First-principles data

| formula | symmetry | case | theory | calculated energy band gap [eV] | experiment |
|---|---|---|---|---|---|
| Na2LiP3O9·4H2O | P-1 | - | DFT-HSE06 | 7.19 | - |
| Mg3 Mn1 Te4 | Pmn21 | - | DFT-HSE06 | 3.23 | - |
| C2 Nb1 Ti3 | R-3m | - | DFT-r2SCAN | 0.00 | - |
| Mg1 O6 Ti2 Zn1 | R3 | - | DFT-HSE06 | 4.98 | - |
| Al1 Co6 Mn5 | Cmmm | - | DFT-r2SCAN | 0.00 | - |
| B1 Br3 K1 | P21/c | - | DFT-HSE06 | 5.61 | - |
| GdUSe4 | Imm2 | - | DFT-HSE06 | 0.00 | - |
| barium metatantalate | P-31m | - | GW (G0W0@r²SCAN) | 6.67 | BaTa2O6 (orthorhombic): band gap 4.1 eV |
| sodium calcium sulfate | C2/c | - | DFT-HSE06 | 7.61 | - |
| BiGaO4 | Cmmm | - | DFT-HSE06 | 1.09 | - |
| Co1 O5 Ru1 Sr1 | P21/c | - | DFT-HSE06 | 1.96 | - |
| Ca1 O4 Sr1 | C2 | - | DFT-HSE06 | 5.10 | - |
| rubidium hexaiodostannate | Fm-3m | - | DFT-HSE06 | 0.68 | - |
| Tl2BaO2 | R-3m | - | DFT-r2SCAN | 1.97 | - |
| As1 Cd1 P1 | Pna21 | - | DFT-HSE06 | 1.85 | - |
| lithium metasilicate | Cmc21 | - | DFT-HSE06 | 7.17 | - |
| Pt1 Sn1 Te1 | P213 | - | DFT-HSE06 | 0.25 | - |
| Bi1 Mo2 O10 | P21/m | - | r²SCAN+rVV10 | 1.62 | - |
| Ba1 Ca2 O3 | P-3m1 | - | DFT-HSE06 | 3.85 | - |
| Mo2Cr21C6 | Fm-3m | no spin | DFT-r2SCAN | 0.00 | - |
| brownmillerite Sr2In2O5 | - | - | r²SCANh | 2.22 | - |
| As1 Ca1 Na1 O4 | Pnma | - | DFT-r2SCAN | 4.52 | - |
| LaGaO3 | Pm-3m | - | evGW0 | 5.30 | LaGaO3 (orthorhombic perovskite, Pnma): band gap 4.4 eV |
| Be1 Ca2 N2 | I4/mmm | - | DFT-HSE06 | 2.00 | - |